| Crystal | Symmetry | Functional | Theoretical VBM–CBM gap [eV] |
|---|---|---|---|
| Br4CaCd | C2/m | PBE+D3(BJ) | 3.06 |